Computed values

Within r2SCAN, Hf2ZrN in P6_3/mmc is found to have a mass density of 10.98 g/cm³, a decomposition energy ΔEd (compound minus competing phases) of 79 meV per atom and a DOS at EF of 0.84 per eV per atom.